Calculated properties

compound  space group  system  method  remark  result
Sc3C2  R-3m  under 15 GPa pressure  revTPSS  -  near-Fermi-level density of states (DOS, window half-width ≈ 0.2 eV) 0.546 states/eV per atom
BaRhCoSn2  P4/nmm  -  HSE06  doubtful  near-Fermi-level density of states (DOS, window half-width ≈ 0.2 eV) 0.486 states/eV per atom
Pd2Ge  P63/mmc  -  SCAN+rVV10  -  near-Fermi-level density of states (DOS, window half-width ≈ 0.2 eV) 0.478 states/eV per atom
WCo2  C2/m  under 12 GPa pressure  r²SCAN+SOC  -  near-Fermi-level density of states (DOS, window half-width ≈ 0.2 eV) 0.968 states/eV per atom
NbMo2S3Se3  P3m1  -  HSE12  -  near-Fermi-level density of states (DOS, window half-width ≈ 0.2 eV) 0.165 states/eV per atom
Co4Cu5Ni  P2/m  -0.8% axial strain in the [100] direction  EV93  -  near-Fermi-level density of states (DOS, window half-width ≈ 0.2 eV) 0.941 states/eV per atom; near-EF spin polarization -64.19 %; largest atomic spin magnetic moment 1.767 Bohr magnetons
MoRh2Al5  Cm  -  HSE06  -  near-Fermi-level density of states (DOS, window half-width ≈ 0.2 eV) 0.283 states/eV per atom
Au3In4  C2/m  -  r²SCAN  -  near-Fermi-level density of states (DOS, window half-width ≈ 0.2 eV) 0.352 states/eV per atom